Simulation summary

bare GaAs(110) surface, surface As atom (bonded to 3 Ga, and to Si of the adsorbate; 0.4 Å below the adsorbate-free surface's top heavy atom) beside reacted SiHCl3 (split into Cl2HSi (on As) and Cl (on Ga)), adsorbed at an areal density of 0.74/nm² by HSE06 ΔSCF on r2SCAN+rVV10 geometries (remark: its lab check passed, but had no case like this; its calibration, in a metal, may not carry over; other products may be lower) -> EB(As 3d5/2) (adsorbate-free surface E_vac = 0, calibrated to one experimental line) 46.27 eV
bare InAs(110) surface, surface As atom (bonded to 3 In, and to Hf of the adsorbate; 0.4 Å below the adsorbate-free surface's top heavy atom) beside the adsorbed product of the step HfCl4 → HfCl3* + Cl*, adsorbed at an areal density of 0.64/nm² by r2SCAN ΔSCF on r2SCAN+rVV10 geometries (remark: its lab check passed, but had no case like this; its calibration, in a metal, may not carry over; the product may have lower forms) -> EB(As 3d5/2) (adsorbate-free surface E_vac = 0, calibrated to one experimental line) 45.59 eV
clean W(110), As atom (bonded to 3 H, and to W of the surface) of intact adsorbed AsH3, adsorbed at an areal density of 0.88/nm² by r2SCAN ΔSCF on r2SCAN+rVV10 geometries (remark: its lab check passed, but had no case like this; its calibration, in a metal, may not carry over; at best metastable, as a reacted form is lower) -> BE(As 3d5/2) relative to the Fermi edge with single-line experimental calibration 42.43 eV